Calculated properties

## aqueous cleavage of the Si-O bond of SiF-O at a bridgehead of the cage Si(OSiH2O)3SiH (a cluster model of SiO2) by HF with H3O⁺, explicit solvation by 3 extra waters, 1 molar etchant in preassociated form, associative channel
ωB97M-V/C-PCM//B3LYP-D4 results
remark: this method missed its lab check; the change with temperature is unreliable
log10 of the Eyring rate per bond in s⁻¹ (80 °C, 1 mol/L of preassociated etchant): -1.9

## aqueous cleavage of the Si-N bond of Si(OPO(OH)2)(OH)2-NHSiH3 (a cluster model of nitride in phosphoric acid) by two HF, explicit solvation by 3 extra waters, 1 molar etchant in preassociated form, associative channel
ωB97M-V/C-PCM//B3LYP-D4 results
remark: this method missed its lab check; the change with temperature is unreliable; ωB97M-V's Si-N barriers are far below those from measured etch rates
log10 of the Eyring rate per bond in s⁻¹ (80 °C, 1 mol/L of preassociated etchant): 6.2

## Ga-P bond breaking by H3PO4(aq) in GaP modeled as a Ga(OH)2(H2O)-PH2 cluster, 1 more explicit water molecule(s), etchant 1 M, mechanism in which the metal first takes up the new group
r2SCAN-D4/SMD//B3LYP-D4 results
remark: this method missed its lab check; the change with temperature is unreliable; the metal has fewer neighbors than in many solids, so may react far more easily than its film; the metal may hold too few waters; ωB97M-V's barriers on metals are below measured ones
log10 of the Eyring rate per bond in s⁻¹ (80 °C, 1 mol/L of etchant): 6.2
log10 of the Eyring rate per bond in s⁻¹ (160 °C, 1 mol/L of etchant): 7.5

## hydrolysis of Si(CH2SiH3)(OH)2–NHSiH3 (a cluster mimicking SiCN) at the Si–N bond promoted by NH3(aq), associative attack at 1 molar etchant, with 3 more water molecules included explicitly
PBE0-D3(BJ)/SMD//B3LYP-D4 results
remark: this method missed its lab check; the change with temperature is unreliable; ωB97M-V's Si-N barriers are far below those from measured etch rates
log10 of the Eyring rate per bond in s⁻¹ (80 °C, 1 mol/L of etchant): 1.0

## the aqueous cleavage of the Ge-Ge bond of GeH(GeH3)(OH)-GeH3 (a cluster model of germanium) by OH⁻ with N(CH3)4⁺, 3 further explicit waters, etchant at 1 mol/L, its parts already together, associative path
r2SCAN-D4/SMD//B3LYP-D4 results
remark: this method missed its lab check; the change with temperature is unreliable; ωB97M-V's barriers for Ge and SiGe are far above those from measured etch rates
log10 of the Eyring rate per bond in s⁻¹ (80 °C, 1 mol/L of preassociated etchant): 1.4

## Ge-O bond breaking by HF(aq) in SiGe modeled as a GeH(SiH3)2-OH cluster, associative attack at 1 molar etchant, with 3 more water molecules included explicitly
ωB97M-V/C-PCM//B3LYP-D4 results
remark: this method missed its lab check; the change with temperature is unreliable
log10 of the Eyring rate per bond in s⁻¹ (80 °C, 1 mol/L of etchant): 1.2

## hydrolysis of the Si–N bond in the SiCN cluster model SiF3-NHSi(CH3)3 by H2O in aqueous solution, associative pathway in pure water, 3 extra explicit H2O
LC-ωPBE-D3(BJ)/SMD//B3LYP-D4 results
remark: this method missed its lab check; the change with temperature is unreliable; rough, as its top isn't a saddle; ωB97M-V's Si-N barriers are far below those from measured etch rates
log10 of the Eyring rate per bond in s⁻¹ (80 °C, in pure water): 7.1
log10 of the Eyring rate per bond in s⁻¹ (160 °C, in pure water): 6.6

## aqueous cleavage of the As-O bond of As(OH)2-OAs(OH)2 (a cluster model of the native oxide of a III-V compound of As) by OH⁻, associative attack at 1 molar etchant, with 3 more water molecules included explicitly
LC-ωPBE-D3(BJ)/SMD//B3LYP-D4 results
remark: this method missed its lab check; the change with temperature is unreliable
log10 of the Eyring rate per bond in s⁻¹ (80 °C, 1 mol/L of etchant): 4.8

## HF attack on the germanium model cluster Ge(GeH3)(OH)2-GeH3 with Ge–Ge bond rupture in aqueous solution, no explicit water beyond the model, etchant concentration 1 mol·L⁻¹, direct mechanism, no adduct formed
r2SCAN-D4/SMD//B3LYP-D4 results
remark: this method missed its lab check; the change with temperature is unreliable; ωB97M-V's barriers for Ge and SiGe are far above those from measured etch rates
log10 of the Eyring rate per bond in s⁻¹ (80 °C, 1 mol/L of etchant): -11.0

## aqueous cleavage of the Si-H bond of SiH2(NH2)-H (a cluster model of hydrogen-rich nitride or polysilazane) by water, associative pathway in pure water, 3 extra explicit H2O
ωB97M-V/C-PCM//B3LYP-D4 results
remark: this method missed its lab check; the change with temperature is unreliable; probably overstates the barrier, as another protonated group would leave first
log10 of the Eyring rate per bond in s⁻¹ (80 °C, in pure water): -2.8
log10 of the Eyring rate per bond in s⁻¹ (160 °C, in pure water): -0.8

## Hf–N bond scission in HfF3-NHHf(OH)3 (oxidized Hf nitride surface cluster) by aqueous HF in the presence of H3O⁺, 3 more waters included explicitly, 1 mol dm⁻³ etchant with its components already associated, metal first takes up the new ligand
LC-ωPBE-D3(BJ)/SMD//B3LYP-D4 results
remark: this method missed its lab check; the change with temperature is unreliable; the metal has fewer neighbors than in many solids, so may react far more easily than its film; the metal may hold too few waters; ωB97M-V's barriers on metals are below measured ones; forms with a further bridge, which can be much lower, were left out
log10 of the Eyring rate per bond in s⁻¹ (80 °C, 1 mol/L of preassociated etchant): 4.7

## aqueous oxidation of the Si-Si bond of SiH2(NH2)-SiH3 (a cluster model of silicon-rich nitride) by H2O2, multistep oxidation in 1 M etchant with 3 extra explicit solvent waters
r2SCAN-D4/SMD//B3LYP-D4 results
remark: this method missed its lab check; the change with temperature is unreliable; probably overstates the barrier, as another protonated group would leave first
log10 of the Eyring rate per bond in s⁻¹ (80 °C, 1 mol/L of etchant): 3.5

## the aqueous cleavage of the Sn-O bond of Sn(OH)-OSnOH (a cluster model of SnO) by H3PO4, 3 further explicit waters, etchant at 1 mol/L, a path on which the metal first binds the new group
ωB97M-V/C-PCM//B3LYP-D4 results
remark: this method missed its lab check; the change with temperature is unreliable; rough, as its top isn't a saddle; the metal has fewer neighbors than in many solids, so may react far more easily than its film; the metal may hold too few waters; ωB97M-V's barriers on metals are below measured ones; forms with a further bridge, which can be much lower, were left out
log10 of the Eyring rate per bond in s⁻¹ (80 °C, 1 mol/L of etchant): 8.2
log10 of the Eyring rate per bond in s⁻¹ (160 °C, 1 mol/L of etchant): 8.8

## OH⁻-mediated Si–N bond breaking in the SiF3-N(SiH3)2 cluster model of silicon nitride in water, no further explicit waters, etchant at 1 mol/L, associative path
ωB97M-V/C-PCM//B3LYP-D4 results
remark: this method missed its lab check; the change with temperature is unreliable; with so few waters the barrier may be far off; ωB97M-V's Si-N barriers are far below those from measured etch rates
log10 of the Eyring rate per bond in s⁻¹ (80 °C, 1 mol/L of etchant): -1.3

## cleavage of the Si–O bond in Si(OH)3-OH by OH⁻ in aqueous solution, associative attack at 1 molar etchant, with 4 more water molecules included explicitly
ωB97M-V/C-PCM//B3LYP-D4 results
remark: this method missed its lab check; the change with temperature is unreliable
log10 of the Eyring rate per bond in s⁻¹ (80 °C, 1 mol/L of etchant): 5.5

## acid hydrolysis of the Si–N bond in the silicon nitride cluster model Si(NH2)3-NH2 by H3O⁺ in aqueous solution, A-type (associative) path, +1 explicit H2O, 1 M etchant
LC-ωPBE-D3(BJ)/SMD//B3LYP-D4 results
remark: this method missed its lab check; the change with temperature is unreliable; with so few waters the barrier may be far off; ωB97M-V's Si-N barriers are far below those from measured etch rates
log10 of the Eyring rate per bond in s⁻¹ (80 °C, 1 mol/L of etchant): 7.4
log10 of the Eyring rate per bond in s⁻¹ (160 °C, 1 mol/L of etchant): 8.7

## W-O bond breaking by H3PO4(aq) in WO3 modeled as a WO2(OH)-OWO2OH cluster, 1 M etchant, 3 more waters treated explicitly, bond from the metal to the incoming group forms first
ωB97M-V/C-PCM//B3LYP-D4 results
remark: this method missed its lab check; the change with temperature is unreliable; the metal has fewer neighbors than in many solids, so may react far more easily than its film; the metal may hold too few waters; ωB97M-V's barriers on metals are below measured ones; forms with a further bridge, which can be much lower, were left out
log10 of the Eyring rate per bond in s⁻¹ (80 °C, 1 mol/L of etchant): 2.0

## hydrolysis of GeH(OH)2–SiH3 (a cluster mimicking SiGe) at the Ge–Si bond promoted by H3PO4(aq), with 3 extra water molecules treated explicitly, 1 mol L⁻¹ etchant, direct pathway involving no adduct
LC-ωPBE-D3(BJ)/SMD//B3LYP-D4 results
remark: this method missed its lab check; the change with temperature is unreliable; ωB97M-V's barriers for Ge and SiGe are far above those from measured etch rates
log10 of the Eyring rate per bond in s⁻¹ (80 °C, 1 mol/L of etchant): -14.1
log10 of the Eyring rate per bond in s⁻¹ (160 °C, 1 mol/L of etchant): -11.2

## aqueous cleavage of the Si-O bond of SiF-O at a corner of the cube Si8O12, whose other corners bear H (a cluster model of SiO2) by OH⁻, associative attack at 1 molar etchant, with 3 more water molecules included explicitly
ωB97M-V/C-PCM//B3LYP-D4 results
remark: this method missed its lab check; the change with temperature is unreliable
log10 of the Eyring rate per bond in s⁻¹ (80 °C, 1 mol/L of etchant): 3.0

## the aqueous cleavage of the Si-Si bond of SiH2-Si on an edge of a ten-atom cage cut from silicon and capped with H, as on a (100) face (a cluster model of silicon) by F⁻ with NH4⁺, 3 further explicit waters, etchant at 1 mol/L, its parts already together, associative path
LC-ωPBE-D3(BJ)/SMD//B3LYP-D4 results
remark: this method missed its lab check; the change with temperature is unreliable
log10 of the Eyring rate per bond in s⁻¹ (80 °C, 1 mol/L of preassociated etchant): -6.3

## F⁻-induced Sn–O bond scission in the SnO2 model cluster Sn(OH)3-OSn(OH)3 in water, 1 M etchant, 3 more waters treated explicitly, bond from the metal to the incoming group forms first
r2SCAN-D4/SMD//B3LYP-D4 results
remark: this method missed its lab check; the change with temperature is unreliable; the metal has fewer neighbors than in many solids, so may react far more easily than its film; the metal may hold too few waters; ωB97M-V's barriers on metals are below measured ones; forms with a further bridge, which can be much lower, were left out
log10 of the Eyring rate per bond in s⁻¹ (80 °C, 1 mol/L of etchant): 5.5

## aqueous reaction Ti(OH)3-NHTi(OH)3 + F⁻ (Ti–N cleavage, cluster model of an oxidized Ti nitride surface), 1 M etchant, 3 more waters treated explicitly, bond from the metal to the incoming group forms first
ωB97M-V/C-PCM//B3LYP-D4 results
remark: this method missed its lab check; the change with temperature is unreliable; the metal has fewer neighbors than in many solids, so may react far more easily than its film; the metal may hold too few waters; ωB97M-V's barriers on metals are below measured ones; forms with a further bridge, which can be much lower, were left out
log10 of the Eyring rate per bond in s⁻¹ (80 °C, 1 mol/L of etchant): 9.4

## Ge–Ge bond scission in GeH2(OH)-GeH3 (Ge cluster model) by aqueous HF2⁻ in the presence of NH4⁺, 3 more waters included explicitly, 1 mol dm⁻³ etchant with its components already associated, proceeds directly with no adduct
r2SCAN-D4/SMD//B3LYP-D4 results
remark: this method missed its lab check; the change with temperature is unreliable; ωB97M-V's barriers for Ge and SiGe are far above those from measured etch rates
log10 of the Eyring rate per bond in s⁻¹ (80 °C, 1 mol/L of preassociated etchant): -7.4

## the aqueous cleavage of the Sn-O bond of Sn(OH)3-OGa(OH)2(H2O) (a cluster model of an oxide of In, Ga, Zn or Sn, such as IGZO or ITO) by HF, 3 further explicit waters, etchant at 1 mol/L, a path on which the metal first binds the new group
LC-ωPBE-D3(BJ)/SMD//B3LYP-D4 results
remark: this method missed its lab check; the change with temperature is unreliable; the metal has fewer neighbors than in many solids, so may react far more easily than its film; the metal may hold too few waters; ωB97M-V's barriers on metals are below measured ones; forms with a further bridge, which can be much lower, were left out
log10 of the Eyring rate per bond in s⁻¹ (80 °C, 1 mol/L of etchant): 5.4

## Al-N bond breaking by HF(aq) in AlN modeled as an Al(NH2)2(NH3)-NHAl(NH2)2(NH3) cluster, 1 M etchant, 3 more waters treated explicitly, bond from the metal to the incoming group forms first
LC-ωPBE-D3(BJ)/SMD//B3LYP-D4 results
remark: this method missed its lab check; the change with temperature is unreliable; the metal has fewer neighbors than in many solids, so may react far more easily than its film; the metal may hold too few waters; ωB97M-V's barriers on metals are below measured ones; forms with a further bridge, which can be much lower, were left out
log10 of the Eyring rate per bond in s⁻¹ (80 °C, 1 mol/L of etchant): 5.5

## F⁻-induced Sc–N bond scission in the ScN model cluster Sc(OH)F(H2O)-NHSc(OH)2(H2O) in water, 1 M etchant, 3 more waters treated explicitly, bond from the metal to the incoming group forms first
ωB97M-V/C-PCM//B3LYP-D4 results
remark: this method missed its lab check; the change with temperature is unreliable; the metal has fewer neighbors than in many solids, so may react far more easily than its film; the metal may hold too few waters; ωB97M-V's barriers on metals are below measured ones; forms with a further bridge, which can be much lower, were left out
log10 of the Eyring rate per bond in s⁻¹ (80 °C, 1 mol/L of etchant): 5.2

## aqueous oxidation of the Si-Ge bond of SiH2-Ge on an edge of a ten-atom cage cut from silicon and capped with H, as on a (100) face, with Si elsewhere (a cluster model of SiGe) by H2O2, multistep oxidation in 1 M etchant with 3 extra explicit solvent waters
PBE0-D3(BJ)/SMD//B3LYP-D4 results
remark: this method missed its lab check; the change with temperature is unreliable; ωB97M-V's barriers for Ge and SiGe are far above those from measured etch rates
log10 of the Eyring rate per bond in s⁻¹ (80 °C, 1 mol/L of etchant): -4.1

## aqueous reaction between the NH2O⁻ anion and Si(OH)2F-CH2SiH3 (a cluster analogue of SiC or SiCO) that breaks the Si–C linkage, associative attack at 1 molar etchant, with 3 more water molecules included explicitly
PBE0-D3(BJ)/SMD//B3LYP-D4 results
remark: this method missed its lab check; the change with temperature is unreliable; B3LYP-D4 and ωB97M-V disagree, so the saddle may be misplaced
log10 of the Eyring rate per bond in s⁻¹ (80 °C, 1 mol/L of etchant): -8.9

## Sn-O bond breaking by H3PO4(aq) in SnO2 modeled as a Sn(OH)3-OSn(OH)3 cluster, 1 M etchant, 4 more waters treated explicitly, bond from the metal to the incoming group forms first
PBE0-D3(BJ)/SMD//B3LYP-D4 results
remark: this method missed its lab check; the change with temperature is unreliable; rough, as its top isn't a saddle; the metal has fewer neighbors than in many solids, so may react far more easily than its film; the metal may hold too few waters; ωB97M-V's barriers on metals are below measured ones; forms with a further bridge, which can be much lower, were left out
log10 of the Eyring rate per bond in s⁻¹ (80 °C, 1 mol/L of etchant): 7.4
log10 of the Eyring rate per bond in s⁻¹ (160 °C, 1 mol/L of etchant): 8.5

## the aqueous cleavage of the Si-Br bond of Si(SiH3)3-Br (a cluster model of silicon after a halogen's etch) by F⁻, 3 further explicit waters, etchant at 1 mol/L, associative path
r2SCAN-D4/SMD//B3LYP-D4 results
remark: this method missed its lab check; the change with temperature is unreliable; rough, as its top isn't a saddle
log10 of the Eyring rate per bond in s⁻¹ (80 °C, 1 mol/L of etchant): 6.0

## Ga-O bond cleavage by HF in aqueous solution in Ga(OH)2(H2O)-OSn(OH)3 (a cluster model for In, Ga, Zn or Sn oxides such as IGZO or ITO), 1 M etchant, 3 more waters treated explicitly, bond from the metal to the incoming group forms first
PBE0-D3(BJ)/SMD//B3LYP-D4 results
remark: this method missed its lab check; the change with temperature is unreliable; the metal has fewer neighbors than in many solids, so may react far more easily than its film; the metal may hold too few waters; ωB97M-V's barriers on metals are below measured ones; forms with a further bridge, which can be much lower, were left out
log10 of the Eyring rate per bond in s⁻¹ (80 °C, 1 mol/L of etchant): 8.5

## Si–O bond cleavage at SiF2-O in the SiF2O(SiH2O) ring (a cluster model of strained SiO2) by H3PO4 in aqueous solution, associative attack at 1 molar etchant, with 3 more water molecules included explicitly
ωB97M-V/C-PCM//B3LYP-D4 results
remark: this method missed its lab check; the change with temperature is unreliable
log10 of the Eyring rate per bond in s⁻¹ (80 °C, 1 mol/L of etchant): 6.0
log10 of the Eyring rate per bond in s⁻¹ (160 °C, 1 mol/L of etchant): 5.6